Simulation summary

LaNRu2Si2 in I4/mmm, +1.5% uniaxial strain along [110] by HSE12s -> calculated band gap 0.0 eV
Li2IrSb in F-43m by rev-vdW-DF2 -> frequency of the lowest Γ-point optical mode (negative values denote imaginary frequencies) 135.4 1/cm